Computed values

RuNiAl₂ [Fm3̄m, #225], neutral ruthenium vacancy defect, 32-atom host supercell by PBEsol → mean radial shift ⟨Δr⟩ of the defect's first neighbours (negative if inward) -0.068 Å, maximum atomic displacement in the host lattice 0.068 Å